InGaAs2 (P3m1), -0.8% biaxial strain in the (0001) plane; GFN1-xTB (tight binding) (remark: without LO-TO splitting); maximum zone-center phonon frequency (no LO-TO splitting): 256 cm-1
Mo2WTaN2 (P2_1/m); SevenNet-0 (machine-learned potential); K0: 264 GPa
Mo2S3Se (Pmn2_1), +3% biaxial strain in the (010) plane; PBE+D3(BJ); longest Mo bond length in the first coordination shell: 2.540 Å; (010) out-of-plane strain: -1.033 %
ZrHf4C2N3 (Imm2), -0.5% biaxial strain in the (001) plane; MACE-MPA-0 (machine-learned potential); strain energy Es: 1.112 meV atom⁻¹; average in-plane normal stress (+ tensile, − compressive): -2.972 GPa
MoZrS4 (Cmmm); GFN1-xTB (tight binding) (remark: doubtful: it relaxed to a cell whose proportions differ from the given one's by over 8%); volume: 21.0 Å3/atom
In2ZnSe4 (I-4), +2% biaxial strain in the (001) plane; PBEsol (remark: doubtful: the pseudopotential, basis or grid may have caused an error); strain energy Es: 4.456 meV atom⁻¹
B2NP (P3m1), +1% biaxial strain in the (11-20) plane; HSE06@PBE; calculated electronic band gap: 1.22 eV
LiBS2 (P3m1), -2% uniaxial strain along [0001]; rev-vdW-DF2 (remark: doubtful: the k-points may have missed a band edge, or a crossing of bands); calculated electronic band gap: 0.91 eV
HfSc2SrO6 (Imm2), at 4 GPa; CHGNet 0.3.0 (machine-learned potential); volume: 12.6 Å3/atom
Al11V2Ba7 (P-3m1); PBE; lattice parameter a: 6.038 Å; c-axis length: 17.25 Å
B20 CoSi, -3% biaxial strain in the (001) plane; PBEsol; volumetric mass density: 7.091 g/cm³; mean nearest-neighbour distance: 2.254 Å; shortest Si–X distance (X in the first shell): 2.254 Å; longest Si bond length in the first coordination shell: 2.738 Å; (001) out-of-plane strain: 2.661 %; vs experimental value: unstrained CoSi (FeSi type, P213): density = 6.592 g/cm³ (X-ray)
AlInN2 (P3m1); LDA; reciprocal of the direction-averaged inverse hole effective mass: 0.444 mₑ
Na4Ag4Se2TeS (I4mm), +0.8% uniaxial strain along [100]; LDA (remark: doubtful: the gap is so narrow that the bands may be crossed or inverted); calculated direct band gap: 0.064 eV
GaAlSbBi (P3m1), -1.5% biaxial strain in the (0001) plane; PBE; volume: 30.9 Å3/atom
brookite TiO2 (Pbca); HSEsol; calculated electronic band gap: 3.75 eV; vs experimental value: band gap = 3.0 eV (brookite)
Zr2CN (P4/mmm), +0.75% uniaxial strain along [100]; PBEsol; lowest optical-branch frequency at the BZ center (negative for an imaginary mode): 214.2 cm-1
Al5CuMoTa (P4/mmm), -3% biaxial strain in the (001) plane; EAM (force field); volume: 15.9 Å3/atom
NiKPS4 (P4_2/mnm), +1% biaxial strain in the (001) plane; PBE; calculated direct band gap: 0.857 eV
Hf2Zr2NbN5 (Cm); r2SCAN (remark: doubtful: it includes the strain energy of another functional's geometry); heat of formation: -1.82 eV per atom
Hg2Sb2Te5 (P-3m1); PBE+D3(BJ) (remark: doubtful); density of states within about 0.2 eV of the Fermi energy: 0.221 states/eV per atom
Nb2TiHf2N5 (I4mm); PET-OMAD-S (machine-learned potential); volume: 10.7 Å3/atom
MoWO6 (Pmma); MACE-MPA-0 (machine-learned potential); volume: 14.6 Å3/atom
MnSiN2 (Pna21), -1% biaxial strain in the (010) plane; LAK; magnetic moment per atom: 0.00 Bohr magnetons per atom
CoAgAl2 (P4/mmm); MACE-MPA-0 (machine-learned potential); lowest optical-branch frequency at the BZ center (negative for an imaginary mode): 83.69 cm-1